gas-phase dissociation GeMe3Cl → GeMe3 + Cl | PBE0-D3(BJ)//ωB97X-D3(BJ) (remark: not checked against measurements) | dissociation energy at 0 K: 4.45 eV
a-SiO2 (4.1 OH/nm²), etch step (*O)SiF3 + CH3F(g) → *OCH3 + SiF4(g) (CH3F breaking the last Si-O back bond; once the site has reacted with 2 HF), at the Si that starts bonded to F at 1.56, F at 1.57, F at 1.57 and O at 1.60 Å, whose 1.60 Å bond breaks, 1.45 nm² cell | HSE06-D3(BJ)//r2SCAN+rVV10 (remark: not checked against measurements; one patch of a glass that a learned potential made; one site of one small amorphous model; the surface is metastable, as it has a lower form) | E_ads = E(surface + reactant) − E(surface) − E(reactant): -0.33 eV | reaction energy from separated reactants to separated products: 0.14 eV | reaction energy from separated reactants to separated products at the most favorable site found: -0.07 eV | ΔE_rxn from isolated reactants to adsorbed products (before desorption): -0.16 eV
aqueous conversion of [MoOF3(OH)2]²⁻ (octahedral, doublet) to [MoO2F3]²⁻ (trigonal bipyramidal, doublet), balanced by liquid water | PBE0-D3(BJ)/SMD//B3LYP-D4 with no outer waters (remark: not checked against measurements) | ΔG° at 25 °C: 9.5 kJ mol⁻¹
solid C18H40Cl2N2Si4, molecular crystal, space group P21/c, 2 formula units per primitive cell | rev-vdW-DF2 | average silicon–chlorine bond length: 2.101 Å | average silicon–carbon bond length: 1.880 Å | average silicon–nitrogen bond length: 1.738 Å | mean Si-Si bond length: 2.506 Å | minimum intermolecular Cl–H distance: 2.68 Å | closest intermolecular H···H contact: 2.27 Å